Relaxed structures from a DFT study of Ru on Zr's site at the prismatic ⟨a⟩ edge dislocation in Zr (P63/mmc)

They can include metastable forms and reference structures, such as a clean host or a free molecule. Learned potentials proposed many of the starting structures, and made any amorphous part.

The defect in the dipole's cell (RuZr647), relaxed in PBEsol with the first 422 atoms held:
648
Lattice="42.8226 0 0 1.4974 33.2304 0 0 0 10.2462" pbc="T T T"
Zr 32.232 1.549 0.002
Zr 25.672 1.623 0.001
Zr 28.947 1.563 0.002
Zr 35.514 1.585 0.002
Zr 22.397 1.718 0.001
Zr 38.797 1.658 0.001
Zr 19.105 1.843 0.001
Zr 27.325 4.314 0.002
Zr 30.59 4.271 0.002
Zr 33.858 4.281 0.002
Zr 37.131 4.336 0.002
Zr 24.057 4.397 0.002
Zr 40.414 4.427 0.001
Zr 20.778 4.509 0.001
Zr 0.894 4.551 0.001
Zr 17.471 4.646 0.001
Zr 14.162 4.714 0.001
Zr 28.981 7.032 0.002
Zr 32.212 7.011 0.002
Zr 35.45 7.041 0.002
Zr 25.745 7.098 0.002
Zr 38.702 7.116 0.001
Zr 22.488 7.199 0.002
Zr 41.988 7.227 0.001
Zr 19.185 7.325 0.002
Zr 2.51 7.369 0
Zr 5.886 7.537 -0.001
Zr 15.815 7.493 0.002
Zr 9.193 7.571 0
Zr 12.492 7.559 0
Zr 27.467 9.833 0.002
Zr 30.615 9.784 0.002
Zr 33.768 9.786 0.002
Zr 36.917 9.84 0.002
Zr 24.33 9.92 0.002
Zr 40.05 9.937 0.001
Zr 21.213 10.041 0.002
Zr 43.151 10.082 0
Zr 18.153 10.219 0.001
Zr 3.355 10.304 0
Zr 6.324 10.525 0
Zr 15.158 10.459 0
Zr 9.267 10.57 -0.001
Zr 12.204 10.558 0.001
Zr 29.077 12.608 0.002
Zr 32.178 12.577 0.002
Zr 35.278 12.61 0.002
Zr 25.98 12.685 0.002
Zr 38.373 12.695 0.002
Zr 22.896 12.801 0.002
Zr 41.447 12.831 0.001
Zr 1.659 13.036 0
Zr 19.847 12.976 0.001
Zr 4.687 13.236 0
Zr 16.818 13.181 0.001
Zr 7.727 13.33 0
Zr 10.751 13.344 0
Zr 13.777 13.309 0.001
Zr 30.638 15.406 0.002
Zr 33.693 15.406 0.002
Zr 27.572 15.465 0.002
Zr 36.757 15.468 0.002
Zr 24.507 15.57 0.001
Zr 39.818 15.588 0.002
Zr 21.46 15.733 0.001
Zr 42.86 15.772 0.001
Zr 18.414 15.911 0.001
Zr 32.156 18.249 0.002
Zr 26.093 18.335 0.001
Zr 29.136 18.255 0.001
Zr 35.175 18.259 0.002
Zr 38.214 18.342 0.002
Zr 23.054 18.491 0.001
Zr 41.251 18.511 0.001
Zr 19.999 18.65 0.001
Zr 27.659 21.09 0.001
Zr 30.646 21.107 0.002
Zr 33.649 21.113 0.002
Zr 36.638 21.099 0.002
Zr 24.653 21.218 0.001
Zr 39.639 21.227 0.002
Zr 21.606 21.376 0
Zr 26.25 23.966 0.001
Zr 29.192 23.987 0.002
Zr 32.144 23.988 0.002
Zr 35.098 23.994 0.003
Zr 38.037 23.979 0.003
Zr 23.232 24.093 0
Zr 25.383 26.79 0
Zr 28.746 26.793 0
Zr 32.094 26.797 0.001
Zr 35.438 26.797 0.002
Zr 38.808 26.79 0.002
Zr 22.065 26.892 0
Zr 27.112 29.431 0.001
Zr 30.425 29.421 0.002
Zr 33.754 29.421 0.002
Zr 37.078 29.42 0.001
Zr 23.828 29.511 0.001
Zr 28.782 32.109 0.001
Zr 32.086 32.084 0.002
Zr 35.396 32.091 0.002
Zr 38.689 32.14 0.002
Zr 25.501 32.178 0.001
Zr 22.217 32.285 0.001
Zr 27.29 0.741 2.563
Zr 30.582 0.717 2.563
Zr 33.878 0.727 2.563
Zr 24.01 0.812 2.562
Zr 37.167 0.782 2.563
Zr 20.722 0.927 2.562
Zr 28.945 3.427 2.563
Zr 32.221 3.416 2.563
Zr 35.497 3.45 2.563
Zr 25.674 3.481 2.563
Zr 38.778 3.525 2.563
Zr 22.4 3.577 2.563
Zr 42.074 3.641 2.563
Zr 19.111 3.702 2.562
Zr 15.829 3.793 2.562
Zr 30.59 6.118 2.563
Zr 33.822 6.127 2.563
Zr 24.126 6.227 2.563
Zr 27.36 6.154 2.563
Zr 37.06 6.177 2.563
Zr 20.871 6.325 2.563
Zr 40.314 6.259 2.563
Zr 0.78 6.364 2.562
Zr 4.149 6.444 2.561
Zr 7.514 6.436 2.561
Zr 10.855 6.436 2.562
Zr 14.204 6.439 2.563
Zr 17.565 6.43 2.563
Zr 32.183 8.837 2.564
Zr 25.886 8.916 2.563
Zr 29.029 8.854 2.564
Zr 35.339 8.866 2.564
Zr 38.481 8.937 2.563
Zr 22.765 9.011 2.563
Zr 41.598 9.038 2.562
Zr 19.672 9.122 2.563
Zr 1.852 9.156 2.561
Zr 7.788 9.242 2.561
Zr 10.742 9.245 2.56
Zr 13.693 9.245 2.559
Zr 4.849 9.253 2.56
Zr 16.643 9.253 2.563
Zr 27.494 11.63 2.563
Zr 30.61 11.58 2.564
Zr 33.733 11.583 2.563
Zr 36.851 11.641 2.563
Zr 24.39 11.719 2.563
Zr 39.957 11.738 2.563
Zr 21.299 11.835 2.563
Zr 43.042 11.869 2.562
Zr 3.256 12.031 2.561
Zr 18.245 11.991 2.562
Zr 6.252 12.135 2.561
Zr 9.245 12.12 2.561
Zr 12.247 12.128 2.562
Zr 15.234 12.129 2.562
Zr 32.161 14.324 2.564
Zr 25.983 14.445 2.563
Zr 29.068 14.361 2.563
Zr 35.254 14.362 2.564
Zr 38.341 14.453 2.564
Zr 22.905 14.56 2.562
Zr 41.419 14.58 2.563
Zr 19.847 14.716 2.562
Zr 1.649 14.751 2.562
Zr 4.686 14.91 2.562
Zr 16.806 14.877 2.562
Zr 13.764 14.97 2.562
Zr 30.622 17.101 2.563
Zr 33.682 17.101 2.564
Zr 27.554 17.172 2.563
Zr 36.75 17.173 2.564
Zr 24.488 17.296 2.563
Zr 39.817 17.304 2.563
Zr 21.44 17.472 2.562
Zr 42.862 17.494 2.562
Zr 18.396 17.64 2.562
Zr 29.122 19.912 2.563
Zr 32.146 19.887 2.563
Zr 35.17 19.91 2.563
Zr 26.08 20.024 2.562
Zr 38.212 20.021 2.564
Zr 23.052 20.226 2.562
Zr 27.732 22.744 2.562
Zr 30.681 22.669 2.563
Zr 33.617 22.665 2.564
Zr 36.563 22.726 2.563
Zr 24.744 22.982 2.562
Zr 39.538 22.972 2.564
Zr 21.695 23.168 2.561
Zr 27.134 25.717 2.561
Zr 30.45 25.669 2.563
Zr 33.748 25.666 2.564
Zr 37.06 25.709 2.564
Zr 23.76 25.888 2.561
Zr 28.781 28.512 2.563
Zr 32.09 28.497 2.563
Zr 35.4 28.51 2.563
Zr 25.473 28.568 2.562
Zr 38.716 28.563 2.563
Zr 22.161 28.705 2.562
Zr 30.427 31.237 2.563
Zr 33.737 31.235 2.563
Zr 27.125 31.271 2.563
Zr 37.046 31.26 2.563
Zr 23.836 31.37 2.562
Zr 32.232 1.549 5.125
Zr 25.672 1.623 5.125
Zr 28.947 1.563 5.125
Zr 35.515 1.585 5.125
Zr 22.397 1.718 5.124
Zr 38.797 1.658 5.125
Zr 19.105 1.843 5.124
Zr 27.325 4.314 5.125
Zr 30.59 4.271 5.125
Zr 33.857 4.28 5.125
Zr 37.131 4.336 5.125
Zr 24.057 4.397 5.125
Zr 40.414 4.427 5.124
Zr 20.778 4.509 5.124
Zr 0.894 4.551 5.124
Zr 17.471 4.646 5.124
Zr 14.162 4.714 5.124
Zr 28.981 7.032 5.125
Zr 32.212 7.011 5.125
Zr 35.45 7.041 5.125
Zr 25.745 7.098 5.125
Zr 38.702 7.116 5.125
Zr 22.489 7.199 5.125
Zr 41.988 7.227 5.124
Zr 19.185 7.325 5.125
Zr 2.51 7.369 5.123
Zr 5.886 7.537 5.122
Zr 15.815 7.493 5.125
Zr 9.193 7.571 5.123
Zr 12.492 7.559 5.123
Zr 27.467 9.833 5.125
Zr 30.615 9.784 5.125
Zr 33.768 9.786 5.125
Zr 36.917 9.84 5.125
Zr 24.33 9.92 5.125
Zr 40.05 9.937 5.124
Zr 21.213 10.041 5.125
Zr 43.151 10.082 5.123
Zr 18.153 10.219 5.124
Zr 3.355 10.304 5.123
Zr 6.324 10.525 5.123
Zr 15.158 10.459 5.123
Zr 9.267 10.57 5.123
Zr 12.204 10.558 5.124
Zr 29.077 12.608 5.125
Zr 32.178 12.577 5.125
Zr 35.278 12.609 5.125
Zr 25.98 12.685 5.125
Zr 38.373 12.694 5.125
Zr 22.896 12.801 5.125
Zr 41.447 12.831 5.124
Zr 1.659 13.036 5.123
Zr 19.847 12.975 5.125
Zr 4.687 13.236 5.123
Zr 16.818 13.181 5.124
Zr 7.727 13.33 5.123
Zr 10.75 13.344 5.123
Zr 13.776 13.309 5.124
Zr 30.638 15.406 5.125
Zr 33.693 15.406 5.125
Zr 27.572 15.465 5.125
Zr 36.757 15.468 5.125
Zr 24.507 15.57 5.124
Zr 39.818 15.588 5.125
Zr 21.46 15.733 5.124
Zr 42.86 15.772 5.124
Zr 18.414 15.911 5.124
Zr 32.156 18.248 5.125
Zr 26.093 18.335 5.124
Zr 29.136 18.255 5.125
Zr 35.175 18.259 5.125
Zr 38.214 18.342 5.125
Zr 23.054 18.491 5.124
Zr 41.251 18.511 5.124
Zr 19.999 18.65 5.124
Zr 27.658 21.09 5.124
Zr 30.646 21.107 5.125
Zr 33.649 21.112 5.125
Zr 36.638 21.099 5.125
Zr 24.653 21.218 5.124
Zr 39.639 21.227 5.125
Zr 21.606 21.376 5.123
Zr 26.25 23.966 5.124
Zr 29.192 23.987 5.125
Zr 32.144 23.988 5.126
Zr 35.098 23.993 5.126
Zr 38.036 23.979 5.126
Zr 23.232 24.093 5.123
Zr 25.383 26.79 5.123
Zr 28.746 26.793 5.123
Zr 32.094 26.797 5.125
Zr 35.438 26.797 5.125
Zr 38.808 26.79 5.125
Zr 22.065 26.892 5.123
Zr 27.111 29.431 5.124
Zr 30.425 29.421 5.125
Zr 33.754 29.421 5.125
Zr 37.078 29.42 5.124
Zr 23.828 29.511 5.124
Zr 28.782 32.109 5.125
Zr 32.086 32.084 5.125
Zr 35.396 32.091 5.125
Zr 38.689 32.14 5.125
Zr 25.501 32.178 5.124
Zr 22.217 32.285 5.124
Zr 27.29 0.741 7.686
Zr 30.582 0.717 7.686
Zr 33.878 0.727 7.686
Zr 24.01 0.812 7.685
Zr 37.167 0.782 7.686
Zr 20.722 0.927 7.685
Zr 28.945 3.427 7.686
Zr 32.221 3.416 7.686
Zr 35.497 3.45 7.686
Zr 25.674 3.481 7.686
Zr 38.778 3.526 7.686
Zr 22.4 3.577 7.686
Zr 42.074 3.641 7.686
Zr 19.111 3.702 7.685
Zr 15.829 3.793 7.685
Zr 30.59 6.118 7.686
Zr 33.822 6.127 7.686
Zr 24.126 6.227 7.686
Zr 27.36 6.154 7.686
Zr 37.06 6.177 7.686
Zr 20.871 6.325 7.686
Zr 40.314 6.259 7.686
Zr 0.78 6.364 7.685
Zr 4.149 6.444 7.684
Zr 7.513 6.436 7.684
Zr 10.855 6.436 7.685
Zr 14.203 6.439 7.686
Zr 17.565 6.43 7.686
Zr 32.183 8.837 7.687
Zr 25.886 8.916 7.686
Zr 29.029 8.854 7.687
Zr 35.339 8.866 7.687
Zr 38.481 8.937 7.686
Zr 22.765 9.011 7.686
Zr 41.598 9.038 7.685
Zr 19.672 9.122 7.686
Zr 1.852 9.156 7.684
Zr 7.788 9.242 7.684
Zr 10.742 9.245 7.683
Zr 13.693 9.245 7.682
Zr 4.849 9.253 7.683
Zr 16.643 9.253 7.686
Zr 27.495 11.63 7.686
Zr 30.61 11.58 7.687
Zr 33.733 11.583 7.687
Zr 36.851 11.641 7.686
Zr 24.39 11.719 7.686
Zr 39.957 11.738 7.686
Zr 21.299 11.835 7.686
Zr 43.042 11.869 7.685
Zr 3.256 12.031 7.684
Zr 18.245 11.991 7.685
Zr 6.252 12.135 7.684
Zr 9.245 12.12 7.684
Zr 12.247 12.129 7.685
Zr 15.234 12.129 7.685
Zr 32.161 14.324 7.687
Zr 25.983 14.445 7.686
Zr 29.068 14.36 7.687
Zr 35.254 14.362 7.687
Zr 38.341 14.453 7.687
Zr 22.905 14.56 7.686
Zr 41.419 14.58 7.686
Zr 19.847 14.716 7.685
Zr 1.649 14.751 7.685
Zr 4.686 14.91 7.685
Zr 16.806 14.877 7.685
Zr 13.764 14.969 7.685
Zr 30.622 17.101 7.686
Zr 33.682 17.101 7.687
Zr 27.554 17.172 7.686
Zr 36.75 17.173 7.687
Zr 24.488 17.296 7.686
Zr 39.817 17.304 7.686
Zr 21.44 17.472 7.685
Zr 42.862 17.494 7.685
Zr 18.396 17.64 7.685
Zr 29.122 19.912 7.686
Zr 32.146 19.887 7.686
Zr 35.17 19.909 7.687
Zr 26.08 20.024 7.685
Zr 38.212 20.021 7.687
Zr 23.052 20.226 7.685
Zr 27.732 22.744 7.686
Zr 30.681 22.669 7.686
Zr 33.617 22.665 7.686
Zr 36.563 22.726 7.686
Zr 24.745 22.982 7.685
Zr 39.538 22.973 7.687
Zr 21.695 23.168 7.684
Zr 27.134 25.717 7.684
Zr 30.45 25.669 7.686
Zr 33.748 25.666 7.687
Zr 37.06 25.709 7.687
Zr 23.76 25.888 7.684
Zr 28.781 28.512 7.686
Zr 32.09 28.497 7.686
Zr 35.4 28.51 7.686
Zr 25.473 28.568 7.685
Zr 38.716 28.563 7.686
Zr 22.161 28.705 7.685
Zr 30.427 31.237 7.686
Zr 33.737 31.235 7.686
Zr 27.125 31.271 7.686
Zr 37.046 31.26 7.686
Zr 23.836 31.37 7.685
Zr 42.094 1.776 0.001
Zr 2.607 1.893 0.001
Zr 5.912 1.952 0.001
Zr 9.192 1.972 0
Zr 12.5 1.976 0
Zr 15.815 1.957 0.001
Zr 4.242 4.672 0
Zr 7.545 4.722 0
Zr 10.841 4.725 0
Zr 3.09 15.959 0.001
Zr 15.346 16.049 0.001
Zr 6.157 16.09 0.001
Zr 12.278 16.138 0
Zr 9.221 16.155 0.001
Zr 1.484 18.672 0.001
Zr 4.573 18.818 0.001
Zr 16.925 18.766 0.001
Zr 7.659 18.92 0.001
Zr 10.743 18.946 0.001
Zr 13.832 18.881 0.001
Zr 42.684 21.383 0.002
Zr 2.944 21.506 0.001
Zr 18.521 21.493 0.001
Zr 15.427 21.582 0.001
Zr 6.071 21.652 0.001
Zr 9.181 21.724 0.002
Zr 12.292 21.693 0.001
Zr 41.047 24.099 0.002
Zr 1.31 24.21 0.002
Zr 20.146 24.205 0
Zr 4.414 24.3 0.002
Zr 17.033 24.302 0
Zr 13.912 24.36 0.001
Zr 7.558 24.459 0.003
Zr 10.753 24.483 0.001
Zr 42.159 26.891 0.002
Zr 2.617 27.004 0.002
Zr 18.811 26.995 0
Zr 5.885 27.058 0.004
Zr 9.11 27.106 0.002
Zr 12.336 27.098 0.001
Zr 15.575 27.085 0.001
Zr 40.373 29.481 0.002
Zr 20.542 29.641 0.001
Zr 43.68 29.621 0.002
Zr 4.125 29.725 0.002
Zr 17.271 29.745 0
Zr 7.405 29.77 0.001
Zr 10.743 29.79 0
Zr 14.026 29.803 0.001
Zr 41.976 32.239 0.002
Zr 2.461 32.383 0.002
Zr 5.785 32.445 0.001
Zr 9.065 32.436 0.001
Zr 18.936 32.41 0.001
Zr 12.34 32.489 0
Zr 15.662 32.499 0.001
Zr 4.207 26.138 2.55
Zr 13.979 26.199 2.547
Zr 9.066 28.993 2.494
Zr 40.461 0.89 2.562
Zr 0.948 1.032 2.561
Zr 17.44 1.045 2.562
Zr 4.253 1.084 2.57
Zr 7.548 1.076 2.571
Zr 10.85 1.121 2.57
Zr 14.167 1.129 2.562
Zr 2.572 3.768 2.563
Zr 5.88 3.786 2.567
Zr 9.182 3.781 2.568
Zr 12.511 3.805 2.563
Zr 7.723 14.988 2.562
Zr 10.739 14.994 2.562
Zr 3.095 17.682 2.562
Zr 6.155 17.805 2.562
Zr 12.257 17.848 2.561
Zr 15.322 17.768 2.562
Zr 9.209 17.86 2.563
Zr 41.238 20.231 2.563
Zr 1.462 20.427 2.563
Zr 20.008 20.407 2.562
Zr 16.924 20.53 2.562
Zr 4.552 20.596 2.56
Zr 7.64 20.693 2.563
Zr 10.725 20.715 2.564
Zr 13.817 20.655 2.56
Zr 42.575 23.174 2.561
Zr 2.862 23.314 2.563
Zr 18.587 23.291 2.559
Zr 15.453 23.387 2.562
Zr 6.015 23.489 2.572
Zr 12.288 23.528 2.569
Zr 9.151 23.552 2.566
Zr 40.441 25.891 2.563
Zr 20.453 26.014 2.561
Zr 43.768 26.021 2.557
Zr 17.198 26.118 2.554
Zr 42.042 28.705 2.563
Zr 2.493 28.829 2.57
Zr 18.888 28.821 2.561
Zr 5.744 28.933 2.557
Zr 15.641 28.915 2.571
Zr 12.408 28.981 2.554
Zr 40.347 31.348 2.564
Zr 20.544 31.498 2.563
Zr 43.653 31.494 2.563
Zr 4.109 31.609 2.552
Zr 7.398 31.614 2.592
Zr 10.728 31.632 2.595
Zr 17.279 31.605 2.562
Zr 14.021 31.682 2.552
Zr 7.518 26.358 2.677
Zr 10.677 26.389 2.684
Zr 42.098 1.772 5.124
Zr 2.609 1.876 5.124
Zr 5.916 1.902 5.123
Zr 9.183 1.918 5.123
Zr 12.494 1.96 5.123
Zr 15.811 1.952 5.124
Zr 4.242 4.658 5.123
Zr 7.542 4.705 5.123
Zr 10.839 4.711 5.123
Zr 3.089 15.959 5.124
Zr 15.346 16.049 5.124
Zr 6.157 16.09 5.124
Zr 12.279 16.139 5.123
Zr 9.221 16.155 5.123
Zr 1.484 18.672 5.124
Zr 4.573 18.818 5.123
Zr 16.925 18.766 5.124
Zr 7.658 18.919 5.123
Zr 10.743 18.944 5.123
Zr 13.831 18.882 5.124
Zr 42.683 21.383 5.125
Zr 2.944 21.508 5.125
Zr 18.522 21.492 5.123
Zr 6.057 21.648 5.124
Zr 15.428 21.584 5.123
Zr 9.178 21.724 5.124
Zr 12.305 21.692 5.124
Zr 41.043 24.096 5.126
Zr 1.297 24.208 5.125
Zr 20.151 24.202 5.123
Zr 4.395 24.313 5.125
Zr 17.045 24.3 5.123
Zr 7.593 24.446 5.126
Zr 13.929 24.367 5.124
Zr 10.719 24.462 5.124
Ru 9.118 26.684 5.124
Zr 42.154 26.886 5.125
Zr 2.573 26.988 5.125
Zr 18.817 26.991 5.123
Zr 5.723 27.06 5.126
Zr 12.498 27.1 5.125
Zr 15.622 27.066 5.124
Zr 7.523 29.383 5.123
Zr 10.62 29.356 5.123
Zr 40.372 29.48 5.125
Zr 20.544 29.64 5.124
Zr 43.669 29.626 5.125
Zr 4.144 29.738 5.125
Zr 14 29.814 5.124
Zr 17.283 29.751 5.124
Zr 41.978 32.242 5.125
Zr 9.06 32.325 5.124
Zr 2.475 32.373 5.125
Zr 5.785 32.361 5.124
Zr 12.34 32.404 5.124
Zr 18.933 32.414 5.124
Zr 15.647 32.486 5.124
Zr 7.515 26.356 7.578
Zr 10.674 26.389 7.559
Zr 10.726 31.631 7.65
Zr 40.461 0.89 7.686
Zr 0.948 1.032 7.687
Zr 17.44 1.045 7.686
Zr 4.254 1.084 7.677
Zr 7.548 1.076 7.676
Zr 10.85 1.121 7.676
Zr 14.167 1.129 7.686
Zr 2.572 3.768 7.685
Zr 5.88 3.785 7.68
Zr 9.181 3.781 7.679
Zr 12.511 3.805 7.684
Zr 7.723 14.988 7.685
Zr 10.739 14.995 7.685
Zr 3.095 17.682 7.685
Zr 6.156 17.805 7.686
Zr 12.257 17.848 7.686
Zr 15.322 17.768 7.685
Zr 9.209 17.86 7.685
Zr 41.238 20.231 7.686
Zr 1.462 20.427 7.686
Zr 20.008 20.407 7.685
Zr 16.924 20.53 7.685
Zr 4.552 20.595 7.688
Zr 7.64 20.693 7.684
Zr 10.724 20.714 7.684
Zr 13.817 20.655 7.687
Zr 42.576 23.173 7.689
Zr 2.863 23.314 7.686
Zr 18.587 23.291 7.687
Zr 15.453 23.387 7.685
Zr 6.014 23.487 7.677
Zr 9.151 23.55 7.684
Zr 12.287 23.528 7.679
Zr 40.442 25.892 7.687
Zr 20.452 26.014 7.685
Zr 43.768 26.021 7.694
Zr 4.207 26.138 7.701
Zr 17.198 26.118 7.692
Zr 13.979 26.198 7.701
Zr 42.042 28.705 7.687
Zr 2.493 28.829 7.68
Zr 18.887 28.821 7.686
Zr 5.744 28.932 7.693
Zr 15.64 28.915 7.676
Zr 12.406 28.981 7.693
Zr 40.347 31.348 7.685
Zr 20.544 31.498 7.684
Zr 43.653 31.494 7.686
Zr 4.109 31.609 7.697
Zr 7.398 31.613 7.656
Zr 17.279 31.605 7.686
Zr 14.021 31.682 7.695
Zr 9.064 28.991 7.75

The defect in the perfect supercell (RuZr255), relaxed in PBEsol with the first 30 atoms held:
256
Lattice="25.4644 0 0 12.7322 22.0528 0 0 0 10.2462" pbc="T T T"
Zr 12.732 7.351 0
Zr 11.141 10.108 0
Zr 14.324 10.108 0
Zr 23.873 15.621 0
Zr 27.056 15.621 0
Zr 25.464 18.377 0
Zr 12.732 9.189 2.562
Zr 7.958 11.945 2.562
Zr 17.507 11.945 2.562
Zr 22.281 14.702 2.562
Zr 25.464 14.702 2.562
Zr 28.648 14.702 2.562
Zr 23.873 17.459 2.562
Zr 27.056 17.459 2.562
Zr 25.464 20.215 2.562
Zr 12.732 7.351 5.123
Zr 11.141 10.108 5.123
Zr 14.324 10.108 5.123
Zr 23.873 15.621 5.123
Zr 27.056 15.621 5.123
Zr 25.464 18.377 5.123
Zr 12.732 9.189 7.685
Zr 7.958 11.945 7.685
Zr 17.507 11.945 7.685
Zr 22.281 14.702 7.685
Zr 25.464 14.702 7.685
Zr 28.648 14.702 7.685
Zr 23.873 17.459 7.685
Zr 27.056 17.459 7.685
Zr 25.464 20.215 7.685
Zr 9.523 1.838 0
Zr 12.722 1.836 0
Zr 15.915 1.837 0.001
Zr 19.094 1.817 0.001
Zr 22.257 1.871 0.003
Ru 24.879 2.182 0
Zr 7.955 4.595 -0.001
Zr 11.143 4.591 0
Zr 14.331 4.593 0
Zr 17.515 4.588 0
Zr 20.695 4.596 0.001
Zr 23.836 4.608 -0.001
Zr 6.375 7.347 -0.001
Zr 9.553 7.348 0
Zr 15.924 7.349 0
Zr 19.109 7.356 0.001
Zr 22.298 7.372 -0.001
Zr 7.959 10.107 0
Zr 17.512 10.113 0
Zr 20.689 10.114 0
Zr 23.87 10.122 -0.001
Zr 27.061 10.113 -0.001
Zr 30.238 10.102 0
Zr 9.551 12.866 0
Zr 12.736 12.864 0
Zr 15.915 12.87 0
Zr 19.092 12.882 0
Zr 22.276 12.874 0
Zr 25.464 12.867 0
Zr 28.648 12.867 0
Zr 31.832 12.864 0.001
Zr 11.149 15.618 0
Zr 14.319 15.629 0
Zr 17.491 15.649 -0.001
Zr 20.681 15.64 0
Zr 30.239 15.621 0.001
Zr 33.427 15.626 0
Zr 12.747 18.398 0
Zr 19.067 18.406 -0.001
Zr 22.27 18.386 0.001
Zr 28.647 18.378 0
Zr 31.831 18.373 0
Zr 35.015 18.377 0
Zr 20.652 21.149 0
Zr 23.857 21.136 0
Zr 27.049 21.134 0
Zr 30.23 21.132 0.001
Zr 33.426 21.12 0.001
Zr 36.602 21.104 0.002
Zr 17.424 21.184 -0.001
Zr 1.553 0.94 2.534
Zr 4.736 0.942 2.536
Zr 23.964 0.906 2.477
Zr 25.519 3.6 2.467
Zr 15.875 20.238 2.535
Zr 7.939 0.925 2.562
Zr 11.136 0.919 2.562
Zr 14.329 0.919 2.562
Zr 17.521 0.914 2.567
Zr 20.727 0.898 2.566
Zr 22.331 3.647 2.557
Zr 3.211 3.697 2.58
Zr 6.39 3.685 2.567
Zr 9.563 3.676 2.56
Zr 12.747 3.675 2.562
Zr 15.935 3.673 2.564
Zr 19.132 3.659 2.559
Zr 4.792 6.443 2.554
Zr 7.97 6.436 2.563
Zr 11.149 6.43 2.562
Zr 14.334 6.432 2.562
Zr 17.525 6.422 2.562
Zr 20.72 6.413 2.56
Zr 23.907 6.412 2.565
Zr 27.061 6.428 2.564
Zr 6.37 9.19 2.561
Zr 9.552 9.188 2.561
Zr 15.921 9.182 2.562
Zr 19.107 9.179 2.564
Zr 22.291 9.181 2.566
Zr 25.464 9.191 2.557
Zr 28.646 9.185 2.565
Zr 11.142 11.942 2.561
Zr 14.327 11.939 2.562
Zr 20.688 11.943 2.562
Zr 23.87 11.947 2.562
Zr 27.056 11.946 2.562
Zr 30.238 11.943 2.561
Zr 9.55 14.698 2.562
Zr 12.735 14.688 2.564
Zr 15.919 14.693 2.56
Zr 19.096 14.711 2.562
Zr 31.832 14.703 2.561
Zr 11.142 17.436 2.556
Zr 14.329 17.433 2.569
Zr 17.493 17.475 2.561
Zr 20.678 17.472 2.56
Zr 30.24 17.458 2.563
Zr 33.425 17.462 2.566
Zr 12.73 20.181 2.58
Zr 19.066 20.234 2.554
Zr 22.265 20.221 2.559
Zr 28.647 20.215 2.563
Zr 31.83 20.213 2.559
Zr 35.022 20.21 2.567
Zr 3.15 1.835 5.122
Zr 6.335 1.838 5.122
Zr 9.534 1.837 5.123
Zr 12.73 1.837 5.123
Zr 15.922 1.835 5.123
Zr 19.123 1.832 5.123
Zr 22.327 1.799 5.126
Zr 25.464 1.841 5.122
Zr 4.786 4.609 5.122
Zr 7.97 4.594 5.122
Zr 11.151 4.591 5.123
Zr 14.338 4.593 5.123
Zr 17.536 4.584 5.123
Zr 20.734 4.573 5.123
Zr 23.932 4.581 5.122
Zr 27.026 4.591 5.122
Zr 15.931 7.345 5.123
Zr 19.122 7.338 5.123
Zr 22.3 7.339 5.123
Zr 28.656 7.338 5.121
Zr 6.373 7.352 5.122
Zr 9.557 7.351 5.123
Zr 25.471 7.375 5.122
Zr 7.96 10.107 5.123
Zr 17.514 10.105 5.123
Zr 20.694 10.109 5.123
Zr 23.875 10.119 5.123
Zr 27.058 10.112 5.122
Zr 30.241 10.105 5.123
Zr 9.551 12.864 5.123
Zr 12.735 12.859 5.123
Zr 15.919 12.863 5.123
Zr 19.096 12.873 5.123
Zr 22.278 12.87 5.123
Zr 25.465 12.868 5.123
Zr 28.649 12.865 5.123
Zr 31.832 12.864 5.123
Zr 11.144 15.617 5.124
Zr 14.328 15.615 5.123
Zr 17.498 15.639 5.123
Zr 20.687 15.633 5.124
Zr 30.24 15.621 5.123
Zr 33.426 15.623 5.123
Zr 12.727 18.365 5.123
Zr 15.901 18.409 5.122
Zr 19.092 18.392 5.123
Zr 22.281 18.38 5.124
Zr 28.646 18.377 5.124
Zr 31.83 18.375 5.124
Zr 35.031 18.379 5.123
Zr 17.487 21.149 5.122
Zr 20.676 21.135 5.123
Zr 23.866 21.134 5.123
Zr 27.053 21.134 5.124
Zr 30.234 21.13 5.123
Zr 33.409 21.119 5.123
Zr 14.311 21.17 5.121
Zr 36.595 21.165 5.126
Zr 1.556 0.944 7.705
Zr 4.736 0.944 7.709
Zr 7.938 0.924 7.684
Zr 11.136 0.919 7.685
Zr 14.329 0.918 7.685
Zr 17.522 0.915 7.681
Zr 20.728 0.899 7.682
Zr 22.331 3.649 7.692
Zr 3.212 3.696 7.665
Zr 6.391 3.685 7.676
Zr 9.563 3.676 7.686
Zr 12.747 3.674 7.684
Zr 15.935 3.673 7.683
Zr 19.134 3.66 7.686
Zr 4.792 6.444 7.689
Zr 7.97 6.435 7.682
Zr 11.149 6.429 7.685
Zr 14.334 6.431 7.685
Zr 17.526 6.423 7.685
Zr 20.72 6.413 7.686
Zr 23.907 6.414 7.679
Zr 27.061 6.43 7.678
Zr 6.37 9.19 7.685
Zr 9.552 9.187 7.685
Zr 15.921 9.183 7.685
Zr 19.108 9.179 7.683
Zr 22.29 9.182 7.68
Zr 25.464 9.192 7.687
Zr 28.645 9.185 7.679
Zr 11.141 11.942 7.685
Zr 14.327 11.939 7.685
Zr 20.689 11.944 7.685
Zr 23.87 11.947 7.684
Zr 27.055 11.946 7.684
Zr 30.239 11.943 7.686
Zr 9.549 14.697 7.685
Zr 12.735 14.688 7.683
Zr 15.919 14.694 7.686
Zr 19.095 14.711 7.684
Zr 31.832 14.703 7.686
Zr 11.142 17.437 7.69
Zr 14.328 17.433 7.677
Zr 17.493 17.475 7.684
Zr 20.678 17.472 7.687
Zr 30.24 17.458 7.685
Zr 33.426 17.46 7.681
Zr 12.731 20.182 7.666
Zr 15.876 20.239 7.708
Zr 19.066 20.235 7.691
Zr 22.266 20.221 7.687
Zr 28.648 20.215 7.684
Zr 31.831 20.213 7.689
Zr 35.022 20.21 7.681
Zr 23.968 0.909 7.781
Zr 25.518 3.604 7.771
Zr 2.989 1.92 10.245
Zr 6.313 1.859 10.245
Zr 4.768 4.575 10.244
Zr 27.082 4.616 10.243
Zr 25.479 7.36 10.245
Zr 28.649 7.353 10.244
Zr 15.87 18.418 10.245
Zr 14.158 21.267 10.244
